With r²SCAN+rVV10, we obtain for rhombohedral Ni₃PtO₆ (R3) (ε_biax = +2% in the (0001) plane) a magnetic moment of 0.00 μ_B/atom.